Simulation summary

Calculations on one CH4 molecule in amorphous Si-O-C network in which 9% of the atoms are C and none are H (model stoichiometry Si42C10O64) (at rest in the deepest energy well of a single cell, centered 3.49 Å from the closest atom of the undisturbed matrix, with a closest contact of 2.76 Å between H and O) with r2SCAN+rVV10 (remark: the glass is a bond-switching model) yield a Bader charge of the molecule of 0.00 e, a longest bond length in the molecule of 1.093 Å, a largest displacement of an atom of the glass of 0.01 Å and a strain energy of the glass of 0.00 eV.

With HSE06 hybrid DFT, we obtain for a complex of fluorine at an interstitial site and a germanium dopant on a gallium site (F_i–Ge_Ga) in hexagonal GaN (most stable configuration of each charge state) (remark: the pair may not be bound; not checked against measurements) a transition level above the valence band top at a hydrostatic volume change of -1.5% (+2/0) of 0.170 eV, a transition level above the valence band top at a hydrostatic volume change of +1.5% (+2/0) of 0.263 eV, a transition level above the valence band top at -2% biaxial strain in the (001) plane (+2/0) of 0.204 eV, a transition level above the valence band top at +2% biaxial strain in the (001) plane (+2/0) of 0.112 eV, a transition level above the valence band top at -1% strain under uniaxial stress along [100] in the most favourable orientation (+2/0) of 0.182 eV and a transition level above the valence band top at +1% strain under uniaxial stress along [100] in the most favourable orientation (+2/0) of 0.191 eV.